Simulation summary

bare C54-TiSi2(001) substrate against an amorphous SiO2 substrate with 4.1 × 10¹⁴ OH/cm², initial uptake of tetrakis(dimethylamido)molybdenum with no inhibitor, 10 Pa precursor partial pressure | transition-state theory on r²SCAN+rVV10 (no better than guessing on published processes) (remark: this method missed its lab check on sticking probabilities; first steps on ideal surfaces, not a film's selectivity; one patch of a glass that a learned potential made; the slab has a lower form; this approach missed its lab check on selectivity; uptake on SiO2 may be too high; uptake on TiSi2(001) may be too high) | decades of uptake selectivity, TiSi2(001) over SiO2, at 150 °C: 0.0 | decades of uptake selectivity, TiSi2(001) over SiO2, at 250 °C: 0.0 | decades of uptake selectivity, TiSi2(001) over SiO2, at 350 °C: 0.0